First-principles data

amorphous oxide with a metal composition of In:Ga:Zn = 5:1:6, O atom (bonded to 1 In and 2 Zn; to 1 In and 3 Zn without the defect; 2.79 Å from the defect) at an O vacancy (charge 0; the missing O was bonded to 2 In and 1 Ga; nearest metals In at 1.6 Å, Ga at 1.7 Å, In at 2.4 Å, Zn at 3.3 Å and In at 3.6 Å); r²SCAN (remark: such values missed their lab check; a learned potential made the glass; it may ionize in a larger cell); quadrupole coupling C_Q of ¹⁷O: 2.72 MHz; field-gradient asymmetry η: 0.38
a single Ru adatom on two layers of pseudomorphic Rh on Cu(111); transition-state theory on RPBE (remark: not checked against measurements; the adatom is metastable, as it's lower once it enters or rearranges the surface; the adatom is partly embedded, or the surface buckles under it; probably depends on the cell's size; functionals disagree on its spin; the added element's arrangement is assumed; the prefactor is assumed, and may be tenfold off; only a scale, as the barrier is under 3 kT); rate per path of hopping in the second easiest direction (250 °C): 9.1e+11 s⁻¹; rate per path of hopping in the second easiest direction (400 °C): 2e+12 s⁻¹
gas-phase dissociative ionization e⁻ + Pt(OH)(acac) → Pt(acac) + OH⁺ + 2 e⁻, acac: acetylacetonato; B2GP-PLYP-D3(BJ)//ωB97X-D3(BJ) (remark: not checked against measurements); thermochemical threshold energy at 0 K: 16.54 eV
a shorted capacitor of polar (Pca21) HfO2 (001) between W(110) electrodes, 8 cation planes thick, bcc W strained to fit the film, abrupt single-domain model, polarization counted from cubic fluorite, with 1 O added for each outermost cation at its top interface, polarized away from the top interface; PBEsol on r2SCAN+rVV10 geometries (remark: the same calculation in HSE06 missed its lab check); electron barrier (interface that the polarization points away from): 1.80 eV; electron barrier (interface that the polarization points toward): 2.02 eV; hole barrier (interface that the polarization points away from): 2.58 eV; hole barrier (interface that the polarization points toward): 2.37 eV
the reaction BH3* → BH2* + H* on Mo(110) precovered with 10.7 O per nm², 1.12 nm² cell; rev-vdW-DF2 (remark: the layer has a lower arrangement that the search missed; the layer rearranges into a higher form than its reference, and a lower one may exist); net Bader charge on the adsorbate in the transition state: -0.73 e
cubic diamond (carbon), C–As defect pair (Cᵢ–As_{C}), charge 0, spin 1/2, about Cs symmetry, nucleus: C with 4 C at 1.45 to 1.58 Å, 2.22 Å from the atom with the most spin, mean of 2 alike; HSE (remark: its atoms moved far from the named sites); isotropic ¹³C hyperfine coupling a: 66.4 MHz; axial ¹³C hyperfine coupling b (A∥ = a + 2b): 5.50 MHz; net spin on the atom (in its Voronoi cell): 0.041 electrons; net s spin on the atom (in its PAW sphere): 0.009 electrons; net p spin on the atom (in its PAW sphere): 0.025 electrons
the gas-phase ion-pair formation e⁻ + MgCl(OSiMe3) → Mg(OSiMe3)⁺ (rearranged) + Cl⁻ + e⁻; CCSD(T)//ωB97X-D3(BJ) (remark: not checked against measurements); thermochemical threshold energy at 0 K: 8.31 eV
gas-phase dissociation BMe2(dmp) → BMe2 + dmp, dmp: 3-dimethylaminopropyl; ωB97M-V//ωB97X-D3(BJ) (remark: not checked against measurements); bond dissociation energy at 0 K: 4.98 eV
an extra O atom in amorphous Ti60Ni40, in one cell, at the most stable site, with nearby atoms Ti 2.09, Ti 2.09, Ti 2.12, Ti 2.13, Ti 2.14, Ti 2.17 Å away, without zero-point energy; PBEsol on rescaled r2SCAN geometries (remark: not checked against measurements; a learned potential made the glass); solution energy at the most stable site (per atom, from triplet O2 gas): -5.72 eV
the gas-phase dissociative electron attachment e⁻ + Ir(iPr-amd)(C2H4) → Ir(C2H4) + iPr-amd⁻, iPr-amd: N,N'-diisopropylacetamidinato; PBE0-D3(BJ)//ωB97X-D3(BJ) (remark: not checked against measurements); thermochemical threshold energy at 0 K: 1.95 eV
rhombohedral LAO in No. 167, Al-site Ti, M_tot = 0 μ_B at q = +1, M_tot = 1 μ_B at q = 0; r²SCAN (remark: this method missed its lab check); transition level above valence band (+1/0): 3.53 eV; transition level below conduction band (+1/0): 0.86 eV
gas-phase oxidative addition Ir(hfac)(CO)₂ + CH₄ → IrH(hfac)(CH₃)(CO)₂, hfac: hexafluoroacetylacetonate; r2SCAN-D4//ωB97X-D3(BJ) (remark: the same calculation in ωB97M-V missed its lab check on transition metals' reaction enthalpies); reaction enthalpy at 298 K: 44.1 kJ/mol